| compound | space group | method | remark | result |
|---|---|---|---|---|
| SrLi2O2 | I41/amd | LDA+U | - | hole effective mass (harmonic mean over directions) 1.580 m_0; Hill shear modulus 43.01 GPa; E<sub>VRH</sub> 109.3 GPa; elastic stiffness c11 133.3 GPa; elastic stiffness c12 25.12 GPa |
| BTaO<sub>4</sub> | #216 | AM05 | doubtful | hole effective mass (harmonic mean over directions) 1.881 m_0 |
| K<sub>2</sub>LiAs | #160 | PBEsol | doubtful: two programs disagree under PBEsol | hole effective mass (harmonic mean over directions) 0.268 m_0 |
| Sr2Ca2I3Br5 | Cm | HLE17 | - | hole effective mass (harmonic mean over directions) 1.342 m_0 |
| Ac3LuO6 | Cm | PBEsol | doubtful | hole effective mass (harmonic mean over directions) 2.091 m_0 |
| RbNaLi2Se2 | P4mm | r²SCAN | doubtful | hole effective mass (harmonic mean over directions) 0.986 m_0 |
| Ba<sub>4</sub>SeS<sub>5</sub> | #8 | PBEsol | doubtful | hole effective mass (harmonic mean over directions) 0.607 m_0 |
| CaFeOSe | #4 | PBEsol | doubtful | hole effective mass (harmonic mean over directions) 3.566 m_0 |
| Rb<sub>4</sub>Pd<sub>2</sub>Se<sub>3</sub>S | #8 | r2SCAN+D3(BJ) | doubtful | hole effective mass (harmonic mean over directions) 1.227 m_0 |
| ZnSnF<sub>6</sub> | #149 | HSE06 | doubtful | hole effective mass (harmonic mean over directions) 2.630 m_0 |
| LiReO4 | I-4 | mBEEF | doubtful | hole effective mass (harmonic mean over directions) 3.768 m_0 |
| monoclinic Ca2OBrI | C2/m, no. 12 | r2SCAN+D4 | - | hole effective mass (harmonic mean over directions) 0.885 m_0 |
| Li2HgSe2 | I4/mmm | r²SCAN | - | hole effective mass (harmonic mean over directions) 0.621 m_0 |
| CsRbPbBrI<sub>3</sub> | #44 | TASK | - | hole effective mass (harmonic mean over directions) 0.352 m_0 |
| Sn<sub>3</sub>S<sub>5</sub>Te | #157 | LDA | doubtful | hole effective mass (harmonic mean over directions) 0.716 m_0 |
| BaSrAsSbO<sub>6</sub> | #8 | HSE06 | doubtful | hole effective mass (harmonic mean over directions) 0.790 m_0 |